{"compound": "amorphous Ta4N (a-Ta4N)", "system": "spin-unpolarized, bonds defined by d ≤ r_cov(A) + r_cov(B) + 0.45 Å", "method": "DFT-r2SCAN", "remark": "a learned potential made the glass", "mean number of Ta neighbors around N": 5.83, "mean number of N neighbors around Ta": 1.46, "average number of Ta neighbors around Ta": 12.63}